Simulation summary

At the SevenNet-l3i5 (machine-learned potential) level, Pt4AuCuSn2 (Amm2) shows a formation energy of -0.29 eV/atom.
At the TM level, ordered Ba0.5Sr0.25Ca0.25 (Pmmm) shows a formation energy of 0.02 eV/atom.
According to r2SCAN, IrCu3 (P-6m2) has a formation energy of 0.08 eV/atom.
At the PBEsol level, Y3CuPbS7 (P63) shows a formation energy of -1.40 eV/atom.